Simulation summary

* MnSn2Br6 [C2/m, monoclinic]: r²SCAN+U+rVV10 closest Mn–Br contact distance 2.63 Å, closest Sn–Br contact distance 2.83 Å
* rock salt PbSe [Fm-3m, cubic]: r²SCAN+rVV10 closest Pb–Se contact distance 3.07 Å
* Bi2NiO6 [P42/mnm]: r2SCAN meta-GGA closest Ni–O contact distance 2.03 Å, closest Bi–O contact distance 2.11 Å
* CuTeSeCl [P21/c]: r²SCAN+rVV10 closest Cu–Cl contact distance 2.31 Å, closest Cu–Se contact distance 2.39 Å, closest Cu–Te contact distance 2.50 Å
* HgInAsSe [R3m]: r²SCAN+rVV10 closest Hg–As contact distance 2.57 Å, closest In–As contact distance 2.62 Å, closest In–Se contact distance 2.62 Å
* Cu2MgO4 [I41/a, tetragonal]: r2SCAN meta-GGA closest Cu–O contact distance 1.82 Å, closest Mg–O contact distance 2.19 Å
* La3Ti2O7 [I4/mmm, tetragonal]: r2SCAN meta-GGA closest Ti–O contact distance 1.96 Å, closest La–O contact distance 2.34 Å
* Be2Ge2AsP3 [C2, monoclinic]: r2SCAN meta-GGA closest Be–P contact distance 2.17 Å, closest Be–As contact distance 2.25 Å, closest Ge–P contact distance 2.33 Å